Computed values

compound  system  theory  TS bond distance Ge-Si, shorter of the two bonds formed in the reaction [Å]  TS bond distance Ge-Si, longer of the two bonds formed in the reaction [Å]  R(Ge-Ge) in the transition-state geometry, bond broken [Å]  lower bound on the imaginary mode frequency at the first-order saddle point [cm^-1]
otherwise bare Si(001)-(2×1)  reaction Ge2H5* → GeH2* + GeH3* (decomposition of an adsorbed fragment; the group's GeH3 moves to a surface Si atom that is bonded to its site, and its Ge atom bonds to a surface Si atom that is bonded to its site) at neighbouring atoms of two dimers in one row (Si-Ge2H5 and Si-H), periodic surface cell, 2.36 nm²  r2SCAN+rVV10  2.77  2.86  2.62  79